Computed values

## indium gallium oxide (amorphous, 1 In per 2 Ga), H atom (neighbours Ga at 1.70 Å (which has 4 O), In at 1.83 Å (4 O); nearest O at 2.25 and 2.50 Å) at an O vacancy with one H 2.4 Å away (charge 0; as H on metal; the missing O was bonded to 2 In and 1 Ga; the metals nearest to the vacant site are Ga at 1.7 Å, In at 2.0 Å, In at 2.6 Å, In at 3.1 Å and Ga at 3.5 Å)
DFT (r2SCAN) results
remark: a learned potential made the glass; this form is never the stable one in HSE06
s-orbital spin population in the atom's PAW sphere: 0.006 electrons

## Al1 N1 (P63mc), Ge replacing Al at a screw-type threading dislocation with a c-type Burgers vector, Burgers vector b = [0001], ξ ∥ [0001], most stable core structure found, defect spacing of 10.0 Å along the dislocation line
DFT (r2SCAN) results
remark: not checked against measurements
+1/-1 charge-state transition energy at the dislocation core, referenced to the bulk valence band edge: 2.27 eV
(+1/-1) transition level above the bulk valence band maximum for the defect in bulk material: 4.15 eV

## diamond-cubic Ge (Fd-3m), point defect Co_Ge, at the measured lattice, charge -1, spin 1, about C3v symmetry, nucleus: Ge with 4 Ge at 2.45 to 2.46 Å, 6.14 Å from the atom with the most spin, mean of 3 alike
hybrid DFT (HSE06) results
remark: sensitive to the k-mesh; the isotropic part lacks core polarization
⁷³Ge isotropic HF parameter a: -2.87 MHz
b(⁷³Ge) (hyperfine tensor with A∥ = a + 2b): 0.20 MHz

## amorphous In-Ga-Zn-O (In:Ga:Zn = 1:1:2), Ga atom (bonded to 4 O and 1 H; to 4 O without the defect; 1.78 Å from the defect) at an O vacancy with one H 3.1 Å away (charge -1; as H on metal; the missing O was bonded to 2 Ga and 1 Zn; the metals nearest to the vacant site are In at 1.8 Å, Zn at 2.1 Å, Ga at 2.7 Å, In at 3.0 Å and Ga at 3.1 Å)
HSE06 on r²SCAN geometries results
remark: such values missed their lab check; a learned potential made the glass; it may ionize in a larger cell; metals trap two of the electrons, and in HSE06 such forms are almost never as stable as charge +1
⁷¹Ga quadrupolar coupling constant C_Q: 23.1 MHz

## Ru(0001), with a full layer of H in fcc hollows, recoil ejection of RuH from the surface, recoil of 8.631 eV along the outward normal given to the entire RuH group with the ligands it shares with neighbours, 9 Ru–Ru, 2 Ru–H and 2 H–Ru surface bonds, Ru 1.04 Å beneath the top atom, cell area 1.01 nm², 0 K, one trajectory
r²SCAN molecular dynamics results
potential energy change ΔV at 13.99 fs along the trajectory: 1.03 eV
potential energy change ΔV at 27.19 fs along the trajectory: 2.16 eV
potential energy change ΔV at 42.59 fs along the trajectory: 3.30 eV
potential energy change ΔV at 59.77 fs along the trajectory: 4.46 eV
potential energy change ΔV at 79.57 fs along the trajectory: 5.90 eV
potential energy change ΔV at 105.97 fs along the trajectory: 7.11 eV

## HfF4(100) surface with one added formula unit of HfF4, ligand transfer F* + HCl → Cl* + HF, which hands Cl to the added Hf atom (originally bonded to 6 F), 1.52 nm² supercell
rev-vdW-DF2//r²SCAN+rVV10 results
remark: not checked against measurements
ΔE of the deepest bound state found vs. the separated reactants: -0.57 eV
reaction energy from the strongest-bound state located to the separated products: 0.85 eV

## hydroxylated monoclinic ZrO2 (-111) facet with 4.5 μ-OH groups per nm², surface Zr atom (bonded to 6 O, and to N of the adsorbate; 1.1 Å below the adsorbate-free surface's top heavy atom) beside intact adsorbed Zr(NMe2)4, at a coverage of 0.75/nm²
PBEsol ΔSCF on r²SCAN+rVV10 geometries results
remark: its lab check passed, but had no case like this; a bond of the surface opens; less sure for a transition metal in a compound
Zr 3d5/2 BE shift from the substrate signal: 0.21 eV

## S2 W1 (P63/mmc), 2H, (0001)[1-100] shear, all other stress components relaxed
r²SCAN+rVV10 results
remark: on a k-mesh that may miss the band edges
calculated E_gap (shear strain = 5.2%): 1.18 eV
calculated E_gap (shear strain = 5.7%): 1.18 eV
calculated E_gap (shear strain = 6.1%): 1.18 eV
calculated E_gap (shear strain = 7%): 1.19 eV

## ligand-exchange pathway from RhCl3 + SiH2I2 to RhCl2I + SiH2ClI in the gas phase
r²SCAN-D4//ωB97X-D3(BJ) results
remark: not checked against measurements; a ground state's spin is unsure
H(products) − H(reactants) at 298 K: -92.7 kJ mol⁻¹

## AbC CbA-stacked SnSSe/ZrSe2 heterobilayer with SnSSe on top, ordered Se-Sn-S from the bottom, stacking listed bottom to top, anions in uppercase, layers strained to a common in-plane lattice constant
HSE06-D3(BJ) on r²SCAN+rVV10 geometries results
remark: not checked against measurements; sensitive to the layer spacing, which this method didn't relax
E − E(AbC AcB): 130.52 meV per unit cell

## clean Si(100)-p(2×2) buckled-dimer surface after addition of 5.1 HBr per nm², recoil ejection of H from the surface, T = 0 K, cell area A = 1.18 nm², E_recoil = 3.932 eV, outward and ⊥ surface, H bound to 1 surface Si, height −1.07 Å relative to the topmost atom, single trajectory
r²SCAN molecular dynamics results
peak retarding force on the recoiling hydrogen atom: 2.91 eV/Å
H rise at F_max: 0.80 Å
ejection angle from the surface normal as the H clears the surface: 40 degrees
kinetic energy of H parallel to the surface at the moment of escape: 0.06 eV
kinetic energy E_k of the slab as the hydrogen atom comes free of the surface: 0.17 eV
largest displacement of any substrate atom when the hydrogen atom breaks free of the surface: 1.63 Å

## clean rutile SnO2(110), ordered monolayer of the amine C8H19N (R-NH2 → RNH2*, R = octyl), 2.33 molecules per square nanometre, with 1 in the computational cell
BEEF-vdW on rev-vdW-DF2 geometries results
remark: this kind of calculation missed its lab check; sensitive to the slab's thickness; such changes were mostly too negative
coating-induced work function change Δφ from the vacuum level shift under flat-band conditions: -2.18 eV

## ordered Hf0.5Zr0.5O2 (Pc), Sc_Hf–H_i, total spin moment of 1 μB in the +1 charge state and 0 μB in the 0 charge state, with a metastable structure in the +1 charge state
HISS results
remark: such values missed their lab check
E(q = +1, R_eq of q = 0) − E(q = +1, R_eq of q = +1): 1.35 eV
Huang–Rhys factor for lattice relaxation after the charge-state change 0 → +1, evaluated in charge state +1: 35
effective phonon energy at charge +1, +1/0 configuration coordinate: 34 meV
E(q = 0, R_eq of q = +1) − E(q = 0, R_eq of q = 0): 1.44 eV
Huang–Rhys factor for lattice relaxation after the charge-state change +1 → 0, evaluated in charge state 0: 35
effective phonon energy at charge 0, +1/0 configuration coordinate: 36 meV

## short-circuited Ru(0001)/wurtzite Al0.67Sc0.33N(0001)/Ru(0001) capacitor, 8 cation planes thick, ordered alloy with zigzag chains of the rarer cation, hcp Ru strained to fit the film, abrupt single-domain model, with 1/3 N added for each outermost cation at its top interface, polarized toward the top interface
RPBE on r²SCAN+rVV10 geometries results
remark: the same calculation in HSE06 missed its lab check
φ_Bn at the interface where P points from the electrode into the film: 1.22 eV
electron barrier Φ_e at the interface with positive bound polarization charge: 1.70 eV
hole barrier Φ_h at the interface with negative bound polarization charge: 1.76 eV
p-type Schottky barrier with polarisation pointing towards the interface: 1.28 eV

## SiH3 adsorbed on Si-terminated Mo3Si(110) precovered with 14.8 F per nm², supercell area of 1.35 nm²
RPBE//rev-vdW-DF2 results
remark: the same calculation in rev-vdW-DF2 missed its lab check on clean surfaces; the surface itself rearranges; the layer rearranges into a lower form than its reference; the layer has a lower arrangement that the search missed; may include a further rebuilding of the surface
formation energy referenced to gas-phase SiH4 and H2: 0.71 eV
change in adsorption energy relative to the clean surface (positive = weaker binding): 1.39 eV

## bare Co(0001), C atom (bonded to 2 N, and to Co of the surface) of intact adsorbed 1,3-dimethylimidazol-2-ylidene, coverage 1.19 per nm²
RPBE ΔSCF on r²SCAN+rVV10 geometries results
remark: not checked against measurements
core-level C 1s binding-energy shift (relative to C bonded to 2 N in gaseous IMe, after adding the adsorbate-free surface's work function): 0.39 eV